[DFT (r2SCAN)] VPd6Bi (P4/mmm): states at the Fermi level = 0.56 per eV per atom
[r2SCAN+U] CoRuIr2O8 (Cmmm): states at the Fermi level = 0.14 per eV per atom
[DFT (r2SCAN)] Sr2ScRhO6 (Fm-3m, no. 225): states at the Fermi level = 0.30 per eV per atom
[r2SCAN+rVV10] Th3P4-type La3Te4: states at the Fermi level = 0.89 per eV per atom